| Compound | Space group | System | Method | Remark | Result |
|---|---|---|---|---|---|
| hydroxylated (-111) surface of monoclinic HfO2 with 2.3 terminal OH/nm² and 2.3 bridging OH/nm² | - | band of the Mo-C stretch of C bonded to Mo and O (mixed with the skeletal bend at C bonded to Mo and O; the lower in wavenumber of 2 such; one mode per cell) at the reacting site after the step Mo(CO)6 → Mo(CO)5* + CO, simulation cell of 1.3 nm² | rev-vdW-DF2 | not checked against measurements; the product may have lower forms | infrared intensity I⊥ (per cell, field perpendicular to the surface plane) 0.5 km/mol |
| InN (indium nitride) | - | interstitial Fe (Fe_{i}), q = +2, S = 4/2, without phonon–carrier scattering, n_def = 1×10²⁰ cm⁻³ | HSE06 (partly with r2SCAN force constants) + T-matrix and Boltzmann transport | the same calculation in r2SCAN missed its lab check on dopants that give free carriers; the defect's scattering is probably a little low; leaves out scattering by the defect's spin or reorientation | mode-averaged phonon-defect scattering rate at 0.5 THz with only the interatomic force constants (IFCs) perturbed 0.011 ns⁻¹; mode-averaged phonon-defect scattering rate at 1 THz with only the interatomic force constants (IFCs) perturbed 0.24 ns⁻¹; mode-averaged phonon-defect scattering rate at 1.5 THz with only the interatomic force constants (IFCs) perturbed 1.7 ns⁻¹; mode-averaged phonon-defect scattering rate at 2 THz with only the interatomic force constants (IFCs) perturbed 9.7 ns⁻¹; mode-averaged phonon-defect scattering rate at 3 THz with only the interatomic force constants (IFCs) perturbed 84 ns⁻¹; mode-averaged phonon-defect scattering rate at 4 THz with only the interatomic force constants (IFCs) perturbed 90 ns⁻¹ |
| fluorinated (-111) surface of monoclinic ZrO2 with 18.0 F atoms per nm² | - | reaction Zr(tfac)2* + 2 F* → Zr vacancy + ZrF2(tfac)2(g) (tfac = trifluoroacetylacetonate) at a top Zr atom (originally bonded to 6 F; already out on the surface, 6.4 Å from its lattice site), on a reconstructed surface, cell area 1.33 nm² | HSE06-D3(BJ)//r2SCAN+rVV10 | not checked against measurements; crowded by its periodic images; the surface has many rebuilt forms, and lower ones may exist; the surface is metastable, as it has a lower form | desorption energy of the volatile etch product 3.68 eV |
| ZnO (zinc oxide) | - | Na–S defect pair (Na_{Zn}–S_{O}), charge 0, spin 1/2, about C3v symmetry, nucleus: O with 3 Zn at 1.91 to 1.94 Å and 1 Na at 2.13 Å, 3.44 Å from the atom with the most spin, mean of 3 alike | HSE06 | this charge is never the stable one | local p-channel spin population (PAW-sphere projection) 0.034 electrons |
| reaction Hf(N(CH3)2)3(Cp)* → Hf(N(CH3)2)3* + (Cp)* on Si-terminated HfSi(210) (axes b < c < a) | - | - | RPBE//rev-vdW-DF2 | this method puts whole depositions too far uphill | reaction energy for separately adsorbed reactants and products -1.31 eV |
| bare GaAs(110) | - | O atom (bonded to H and C) of intact adsorbed hexafluoroacetylacetone (enol), coverage 0.74 per nm² | r2SCAN ΔSCF on r2SCAN+rVV10 geometries | not checked against measurements | oxygen 1s core-level binding-energy shift relative to O bonded to H and C in gaseous Hhfac -3.08 eV; initial-state part of the O 1s shift (relative to O bonded to H and C in gaseous Hhfac) -1.09 eV; final-state (screening) part of the O 1s shift (relative to O bonded to H and C in gaseous Hhfac) -1.99 eV |
| CH3 adsorbed on the Si-terminated CoSi2(111) surface pre-covered by 5.4 Co nm⁻² | - | A = 1.12 nm² | RPBE//rev-vdW-DF2 | the same calculation in rev-vdW-DF2 missed its lab check on clean surfaces; the program warned about an electronic state | ΔE_ads (negative for stable adsorption) -1.61 eV; adsorption energy difference from the bare surface (positive if weaker) 0.28 eV |
| gallium zinc oxide (amorphous, 2 Ga per 1 Zn) | - | O atom (bonded to 3 Ga at 1.82 to 1.97 Å), quenched structure 8, no defects | r2SCAN | such values missed their lab check; a learned potential made the glass | NQCC C_Q for ¹⁷O 6.07 MHz; quadrupolar asymmetry 0.30 |
| amorphous In-Ga-Zn oxide (In:Ga:Zn = 3:2:1) | - | O atom (neighbours Ga at 1.86 Å (which has 4 O), Ga at 1.98 Å (5 O), In at 2.18 Å (6 O), In at 2.26 Å (5 O); 3.97 Å from the defect) at an O vacancy (charge 0; the missing O was bonded to 2 In and 1 Ga; nearest metals In at 1.7 Å, In at 1.9 Å, Ga at 2.6 Å, Ga at 3.1 Å and Ga at 3.4 Å) | LAK on r2SCAN geometries | such values missed their lab check; a learned potential made the glass | NQCC C_Q for ¹⁷O -1.98 MHz; quadrupolar asymmetry 0.58 |
| the gas-phase reaction RhF3 + H2 → RhHF2 + HF | - | - | transition-state theory on CCSD(T)//PBE0-D3(BJ) | not checked against measurements; the program warned about an electronic state; oxidative addition wasn't searched | log10 of the rate per molecule in s⁻¹ at a co-reactant partial pressure of 100 Pa and 200 °C 0.4; log10 of the rate per molecule in s⁻¹ at a co-reactant partial pressure of 100 Pa and 300 °C 1.0; log10 of the rate per molecule in s⁻¹ at a co-reactant partial pressure of 100 Pa and 400 °C 1.4 |
| Pd-doped Σ11 (332)[1-10] symmetric tilt grain boundary in bcc Mo | - | 1 solute atom per 0.93 nm² | r2SCAN | not checked against measurements | surface binding energy of the solute relative to a substitutional site in bulk Mo, negative for binding, at the most stable site on either fracture surface -1.76 eV |
| ZnInGaO4 (indium gallium zinc oxide) | R3m, no. 160 | Ta at the Zn position (Ta_{Zn}), modeled as ordered, net charge +3 per defect, ignoring phonon scattering by free carriers, mean over all directions | r2SCAN + T-matrix and Boltzmann transport | this method missed its lab check on dopants that give free carriers; the defect's scattering is probably a little low; the real, disordered material conducts heat much less well | defect concentration for a 50% reduction in lattice thermal conductivity at 300 K 3.3e+20 cm^-3 |
| ZrF4 (β polymorph), (-111) surface | - | reaction ZrH3* + F* → Zr vacancy + ZrH3F(g) at a top Zr atom (originally bonded to 6 F), cell area 1.80 nm² | RPBE//r2SCAN+rVV10 | not checked against measurements | desorption energy of the volatile etch product 1.82 eV |
| pristine Au(111) | - | O atom (in ClMoO2; bonded to Mo; one of 2 alike) of the adsorbed product of the step MoO2Cl2 → MoO2Cl* + Cl*, 0.86 nm⁻² coverage | RPBE ΔSCF on r2SCAN+rVV10 geometries | its lab check passed, but had no case like this; the real surface's full reconstruction is left out; the product may have lower forms | O 1s core-level binding energy relative to EF (calibrated against one experimental peak) 529.77 eV |
| ZrCpCl3 adsorbed on Al-terminated D023-ZrAl3(110) | - | - | detailed balance with unit sticking on optB88-vdW//rev-vdW-DF2 | the same calculation in rev-vdW-DF2 missed its lab check on binding energies | log10 k_des (s⁻¹) at 200 °C 1.5; log10 k_des (s⁻¹) at 300 °C 4.4; log10 k_des (s⁻¹) at 400 °C 6.4 |
| InAl3As4 | P-43m, no. 215 | Nb at the Al position (Nb_{Al}), alloy with an ordered atomic arrangement | HSE06 | less sure for a partly filled d or f shell; a charge may not be stable | (+2/+1) charge transition level above the VBM 0.05 eV; (+2/+1) charge transition level below the CBM 2.10 eV |
| otherwise H-saturated 2×1 Si0.25Ge0.75(001) surface | - | band of the antisymmetric Si-H stretch of SiH3 bonded to Si (4 modes per cell) at the reacting site after the step Si2H6(g) → SiH3* + SiH3* (at the two atoms of one dimer (bare Si and bare Si)), simulation cell of 2.5 nm² | r2SCAN+rVV10 | not checked against measurements; the product may have lower forms | infrared intensity I⊥ (per cell, field perpendicular to the surface plane) 17 km/mol |
| diffusion of subsurface H toward the Si-terminated ZrSi2(021) surface | - | axes c < a < b, 1.6 H atoms/nm², from its most stable site up to 2.58 Å deep to that on the surface, no tunneling | RPBE + harmonic transition-state theory on rescaled rev-vdW-DF2 geometries and vibrations | not checked against measurements; almost no barrier, so only a formal rate | log₁₀(k/s⁻¹) at 200 °C 12.9; log₁₀(k/s⁻¹) at 300 °C 12.9; log₁₀(k/s⁻¹) at 400 °C 12.9 |
| atomic N adsorbed on β-Si3N4(0001) with 6.0 Cl and 6.0 NH per nm² | - | adsorbate density 0.67 nm^-2 | r2SCAN+rVV10 | at best metastable, as a reacted form is lower in r2SCAN+rVV10; a bond of the surface opens | substrate deformation energy E_def,sub 4.14 eV; adsorbate-surface interaction energy relative to the deformed fragments -5.17 eV; non-local dispersion part of the adsorption energy -0.12 eV; ΔE_ZPE on adsorption 0.12 eV; highest normal-mode wavenumber of the adsorbate in the harmonic approximation 1350 cm-1 |
| a 5-atom Zn cluster on Ag(111) | - | lowest flat-lying form | r2SCAN+rVV10 | - | minimum Zn–Zn distance within the cluster 2.59 Å; shortest distance to a surface Ag atom 2.59 Å; net atomic charge summed over the cluster, Bader method 0.57 e; Σm_Hirshfeld over the cluster atoms (spin only) 0.0 μB; metal–support adhesion energy of the whole cluster, with the free cluster held in its adsorbed shape (positive if bound) 5.82 eV |
| α-Al2O3 (0001) (hydroxylated, bridging OH: 15.3 nm⁻²) | - | N atom (bonded to 2 C and Ga; accepting an H bond from O; one of 3 alike) of intact adsorbed Ga(NMe2)3, 0.73 nm⁻² coverage | PBEsol ΔSCF on r2SCAN+rVV10 geometries | its lab check passed, but had no case like this | N 1s core ionization energy (relative to the vacuum level of the surface with no adsorbate, calibrated using one experimental peak) 402.47 eV |
| reaction Ir(MeCp)(chd)* → Ir(cyclo[C(CH2)CHCHCHCH])(chd)* + H* on Ir(100) | - | chd: 1,3-cyclohexadiene | harmonic transition-state theory on RPBE//rev-vdW-DF2 | - | log10 γ at 300 °C, γ = reaction probability per gas-surface collision 0.0 |
| RuSi | Pm-3m | in shear on (123) along [-1-11], other stresses relaxed | PBEsol | past the first instability in r2SCAN | true shear stress at a shear strain of 17.5% 18.4 GPa; true shear stress at a shear strain of 19.2% 18.5 GPa; true shear stress at a shear strain of 21% 18.4 GPa; true shear stress at a shear strain of 24.5% 17.7 GPa |
| reduced-density amorphous SiO2 | - | reaction Si-O + NH3 → Si-NH2 + H-O of one molecule with one Si-O bond, a single typical 1.61 Å bond between the attacked Si (bound to 4 O) and the leaving O (bound to 2 Si, bond angle 146°) | r2SCAN+rVV10 | barely checked against measurements; the glass is a bond-switching model; probably about 0.2 eV too low, to judge by coupled cluster on molecules | ΔE‡ (relative to the separated gas molecule and glass) 1.66 eV |
| zinc-blende ZnS | F-43m, no. 216 | interstitial H (H_{i}), charge +1, C3v symmetry, local vibrational mode: the 2nd highest of 4 found about its light atoms, a bend or wag of H across its bond to S, 2-fold degenerate | r2SCAN | - | ω_harm 403 cm-1; harmonic wavenumber for a supercell of 64 lattice sites with single-k-point sampling 425 cm-1 |
| decomposition of surface-bound RuOF4 to surface-bound RuOF3 and F on Ru(0001) with 4.9 coadsorbed C2H5 per nm² | - | A = 1.02 nm² | harmonic transition-state theory on rev-vdW-DF2 | this method missed its lab check on clean surfaces' barriers; the layer has a lower arrangement that the search missed; the layer rearranges into a higher form than its reference, and a lower one may exist; the search may have missed a lower arrangement of the layer; the barrier may be far too high, as the top wasn't joined to the reactant; no saddle, as the path falls straight to the products; may be too fast, as any rise to the separated fragments isn't counted | base-10 logarithm of the forward reaction rate constant in s⁻¹ at 200 °C 9.2; base-10 logarithm of the forward reaction rate constant in s⁻¹ at 300 °C 9.8; base-10 logarithm of the forward reaction rate constant in s⁻¹ at 400 °C 10.3 |
| (001) silicon with Hf0.5Zr0.5O2 over an interlayer of SiO2 | - | Hf atom (bonded to 5 O at 1.93 to 2.11 Å; 2.2 Å from the defect's centre; 4.1 Å into the amorphous Hf0.5Zr0.5O2 from the SiO2/Hf0.5Zr0.5O2 interface nearest the channel's lower face) at an O vacancy (charge +2; 2.8 Å into the amorphous Hf0.5Zr0.5O2 from the SiO2/Hf0.5Zr0.5O2 interface nearest the channel's lower face) in a stack | HSE06 | one small model of the interface; atoms move off their sites; the defect has rebonded away from its first site | IAO partial charge on Hf in the ground state 1.53 e |
| gallium zinc oxide (amorphous, 5 Ga per 1 Zn) | - | Ga atom (bonded to 5 O; 3.54 Å from the defect) at an O vacancy (charge +2; the missing O was bonded to 3 Ga; nearest metals Ga at 1.9 Å, Ga at 2.2 Å, Ga at 2.3 Å, Ga at 3.0 Å and Ga at 3.5 Å) | r2SCAN | such values missed their lab check; a learned potential made the glass | ⁷¹Ga quadrupolar coupling constant C_Q -14.3 MHz; quadrupolar asymmetry 0.18 |
| C-type (bixbyite) In2O3(111) without adsorbates | - | surface In atom (bonded to 5 O, and to Cl of the adsorbate; 1.3 Å below the adsorbate-free surface's top heavy atom) beside intact adsorbed MoO2Cl2, 0.56 nm⁻² coverage | PBEsol ΔSCF on r2SCAN+rVV10 geometries | its lab check passed, but had no case like this; its calibration, in a metal, may not carry over; at best metastable, as a reacted form is lower | In 3d5/2 core ionization energy (relative to the vacuum level of the surface with no adsorbate, calibrated using one experimental peak) 449.78 eV |
| Ge–O bond cleavage by H3PO4 in the germanium silicate cluster model GeF3-OSi(OH)3 in aqueous solution | - | 3 added explicit waters, c(etchant) = 1 mol/L, along the associative path | ωB97M-V/C-PCM//B3LYP-D4 | this method missed its lab check; no saddle was found, so a constrained structure stands in for it | activation free energy from the separated reactants to the first transition state (Ge–O bond formation) at 25 °C 14.3 kJ/mol |
| amorphous In-Ga-Zn oxide (In:Ga:Zn = 5:1:6) | - | Zn atom (bonded to 4 O; to 5 O without the defect; 2.25 Å from the defect) at interstitial H (charge -1; as a hydroxyl; nearest metals Zn at 2.2 Å, Zn at 2.4 Å, In at 2.5 Å, Zn at 2.7 Å and In at 2.7 Å) | HSE06 on r2SCAN geometries | such values missed their lab check; a learned potential made the glass; it may ionize in a larger cell; metals trap two of the electrons, and in HSE06 such forms are almost never as stable as charge +1 | ⁶⁷Zn quadrupole coupling constant (C_Q) 21.7 MHz |
| anatase TiO2(001) hydroxylated to 4.7 terminal OH groups/nm² | - | C atom (in C2H6Ga; bonded to 3 H and Ga; one of 2 alike) of the adsorbed product of the step O-H* + GaMe3 → O-GaMe2* + CH4, 0.78 nm⁻² coverage | HSE06 ΔSCF on r2SCAN+rVV10 geometries | its lab check passed, but had no case like this; the real surface's full reconstruction is left out; the product may have lower forms | C 1s core ionization energy (relative to the vacuum level of the surface with no adsorbate, calibrated using one experimental peak) 288.67 eV |